compound & symmetry & functional & result \\
\hline
LiYbH$_{3}$ & Pm-3m & DFT-PBE & volume 9.2 Å³/atom \\
Zn$_{2}$AlAsTe$_{2}$ & P3m1 & r2SCAN+rVV10 & net moment 0.00 μB/atom \\
LaAu$_{2}$ZnGe & I4mm & DFT (r2SCAN) & calculated band gap 0.00 eV \\
TiGa$_{4}$ & Cmcm & DFT (r2SCAN) & net moment 0.00 μB/atom \\